Calculated properties

Task: estimate the r2SCAN+rVV10 result for rubidium germanium iodide (RbGeI3) [P2_12_12_1].
Answer: B_0 13 GPa

Q: What does r2SCAN give for LiAu3Sn4 [P63mc]?
A: The shear modulus of elasticity is 22.9 GPa, the E-modulus is 62.2 GPa, the Poisson coefficient is 0.36, the ρ is 9.71 g/cm^3, the bulk modulus under hydrostatic loading is 72.1 GPa and the universal anisotropy factor A_U is 0.13.

Q: What does r2SCAN+rVV10 shifted to the HSE06 gap give for thallium hafnium bromide (Tl2HfBr6) [R-3]?
A: The lowest photon energy with direct absorption coefficient α_dir ≥ 1 μm⁻¹ is 4.13 eV, the theoretical absorption onset relative to the band gap is 0.07 eV, the lowest photon energy with direct absorption coefficient α_dir ≥ 10 μm⁻¹ is 4.44 eV, the absorption coefficient at 589 nm from direct transitions is 0.00 per μm and the theoretical maximum power conversion efficiency of a 0.5 μm thick solar cell from direct absorption is 0.0 %.

Task: estimate the r2SCAN result for PdPtIn [C2/m].
Answer: theoretical bandgap 0.0 eV